Within r2SCAN with HSE06 band edges, Ir on Al's site in wurtzite AlN (space group P63mc) (remark: such peaks were too low in GaN) is found to have an emission peak if radiative (electron capture at charge +1) of 2.54 eV.
Within r2SCAN-D4//ωB97X-D3(BJ), the gas-phase ion-pair formation e⁻ + MeOCH2CH2OMe → CH3OCH2CH2O⁺ (as loosely held pieces) + CH3⁻ + e⁻ (parent molecule: 1,2-dimethoxyethane) (remark: not checked against measurements) is found to have a thermochemical threshold energy at 0 K of 9.36 eV.
Within DFT (PBEsol), Ti-doped Σ7 (321)[-111] symmetric tilt grain boundary in fcc Cu (areal solute density 1/0.96 nm⁻²) (remark: only its sign in r2SCAN was checked against measurements) is found to have a Rice-Wang change in the work of separation per solute atom (negative if embrittling) (solute left where the cleavage finds it) of 0.77 eV.
Within LAK on r2SCAN geometries, InAs (F-43m) with Si on 6.25% of the As sites (1.1×10²¹ cm⁻³) (periodic array of neutral dopants, at the undoped r2SCAN+rVV10 lattice, no spin-orbit coupling) (remark: not checked against measurements) is found to have a number of free holes per dopant of 1.
Li₂CuP (space group P6₃/mmc) (structure optimized with r2SCAN) was studied in HSE06 hybrid DFT, where its product ρλ of resistivity and mean free path (constant mean free path, along a) equals 55.6 ×10⁻¹⁶ Ω m², its product ρλ of resistivity and mean free path (constant mean free path, along c) equals 184 ×10⁻¹⁶ Ω m² and its product ρλ of resistivity and mean free path (constant mean free path, from the conductivity's mean over directions) equals 72.4 ×10⁻¹⁶ Ω m².
The reaction SiH3Cl(g) → SiH2Cl* + H* (dissociative adsorption; SiH2Cl goes to the Ge atom and H to the Si atom) at the two atoms of one dimer (bare Si and bare Ge) on otherwise H-terminated Si(001)-(2×1) (slab model with a 2.36 nm² lateral cell) was studied in transition-state theory on rev-vdW-DF2//r2SCAN+rVV10 (remark: r2SCAN+rVV10 missed its lab check on barriers), where its log10 of the rate of crossing the barrier in s⁻¹ (from the gas at 1 Torr, per free site, 400 °C) equals 2.4, its log10 of the rate of crossing the barrier in s⁻¹ (from the gas at 1 Torr, per free site, 600 °C) equals 2.3, its log10 of the rate of crossing the barrier in s⁻¹ (from the gas at 1 Torr, per free site, 800 °C) equals 2.2, its log10 of the rate of crossing the barrier in s⁻¹ (from the gas at 1 Torr, per free site, 1000 °C) equals 2.3, its log10 of the rate constant of crossing the barrier in s⁻¹ (from the adsorbed state, 400 °C) equals 10.5 and its log10 of the rate constant of crossing the barrier in s⁻¹ (from the adsorbed state, 600 °C) equals 10.9.
the gas-phase ligand exchange Ru(C2H5)Cp(CO)2 + SiCl4 → RuCpCl(CO)2 + SiCl3CH2CH3 was studied in r2SCAN-D4//ωB97X-D3(BJ) (remark: not checked against measurements; part of the path wasn't followed, so the barrier may be higher), where its activation enthalpy at 298 K (from separated reactants, singlet path) equals 151.3 kJ/mol.
Within r2SCAN on HSE06 geometries, interstitial Ti in diamond cubic Si (space group Fd-3m) (charge +2, spin 1, about C3v symmetry, nucleus: Si with 4 Si at 2.34 to 2.36 Å, 4.82 Å from the atom with the most spin, mean of 3 alike) is found to have a net spin on the atom (in its Voronoi cell) of 0.009 electrons.
Within r2SCAN+rVV10, the reaction MoCl5 → MoCl4* + Cl* (dissociative adsorption) on adsorbate-free Ti(0001) (slab model with a 1.19 nm² lateral cell) (remark: not checked against measurements; r2SCAN+rVV10's magnetism here may be an artefact) is found to have an adsorption energy before reaction (negative if bound) of -8.86 eV and a reaction energy (from the separated reactants to the product) of -10.76 eV.
Within transition-state theory on rev-vdW-DF2//r2SCAN+rVV10 (no better than guessing on published processes), the initial uptake of HfCl4 after the inhibitor 3-hexyne (100 Pa; a full layer wherever it stays) on clean (111) surface of copper in comparison with amorphous Al₂O₃ bearing 7.2 OH per square nanometer (precursor partial pressure 10 Pa) (remark: this method missed its lab check on sticking probabilities; first steps on ideal surfaces, not a film's selectivity; one patch of a glass that a learned potential made; the limits are for a further step that takes 1 s or no time; the slab has a lower form; this approach missed its lab check on selectivity; uptake on Al2O3 may be too high; uptake on Cu(111) is rough) is found to have a lower limit of log10 of the uptake rate on Cu(111) over that on Al2O3 (150 °C) of -8.8, a lower limit of log10 of the uptake rate on Cu(111) over that on Al2O3 (250 °C) of -13.7, a lower limit of log10 of the uptake rate on Cu(111) over that on Al2O3 (350 °C) of -11.1, a upper limit of log10 of the uptake rate on Cu(111) over that on Al2O3 (150 °C) of 0.0, a upper limit of log10 of the uptake rate on Cu(111) over that on Al2O3 (250 °C) of -2.5 and a upper limit of log10 of the uptake rate on Cu(111) over that on Al2O3 (350 °C) of -0.1.
interstitial oxygen in a stack of amorphous HfO₂ sandwiched between W(110) electrodes (depth in electrode 3.4 Å (from interface 1), sheet density 8.8×10¹³ cm⁻²) was studied in DFT (PBEsol) (remark: one site in one model), where its Bader charge of the O atom equals -1.30 e.
Within DD-RSH-CAM, a Sb atom occupying a S lattice site in molybdenite (moly disulfide) (space group P6₃/mmc) (remark: this method missed its lab check) is found to have a highest stable charge of 0.00 e and a lowest stable charge of -1 e.
Within HSE06 hybrid DFT, (Sc, V)-codoped t-ZrO₂ (P42/nmc) with dopants on 6.25% and 6.25% of cation sites, respectively (0 GPa, Zr₂₈Sc₂V₂O₆₄ quasirandom supercell, single configuration) (remark: not checked against measurements; the tetragonal cell is distorted, and is tetragonal only on average; the cell is held, and may deform if free) is found to have a mean optical permittivity of 4.74.
Within r2SCAN+rVV10, the ligand transfer F* + NbCl5 → Cl* + NbFCl4, which hands Cl to a top Ga atom (originally bonded to 3 F and 2 O) on surface-fluorinated β-Ga₂O₃(010), 11.6 F nm⁻² (periodic surface cell, 1.37 nm² in area) (remark: not checked against measurements; the ligand ends on another atom; the surface is metastable, as it has a lower form) is found to have a reaction energy (from the separated reactants to the separated products) of -0.57 eV and a desorption energy of the gaseous product of 1.02 eV.
Within r2SCAN meta-GGA, an In atom (with a share of the trapped electrons; neighbours O at 2.12, 2.18, 2.20 and 2.33 Å; nearest metal In at 2.98 Å; 1.92 Å from the defect) at an O vacancy (charge 0; the missing O was bonded to 4 In; nearest metals In at 1.7 Å, In at 1.9 Å, In at 2.4 Å, In at 2.7 Å and In at 3.6 Å) in amorphous In-Ga-Zn oxide (In:Ga:Zn = 2:1:1) (remark: such values missed their lab check, which had only other elements; a learned potential made the glass; the sign means little, as η is near 1) is found to have a quadrupole coupling C_Q of ¹¹⁵In of 129 MHz and a field-gradient asymmetry η of 0.96.
Within r2SCAN on r2SCAN+rVV10 geometries, a free-standing (011) slab of polar orthorhombic (Pca21) HfO₂ with 8 cation layers (polar axis along c, N substituted for O on the positive face and F for O on the negative face, 1 of each per 37 Å² cell) (remark: not checked against measurements) is found to have a surface energy (mean of both faces, relative to the crystal and free HF and NH3 and H2O at 0 K) of 1.87 J/m², an energy relative to the bulk monoclinic (P21/c) phase and free HF and NH3 and H2O at 0 K of 604.7 meV per cation, an energy of the crystal that it was cut from relative to the bulk monoclinic (P21/c) phase of 61.7 meV per cation and a vacuum level at the polarization's positive face minus that at its negative face of -0.18 eV.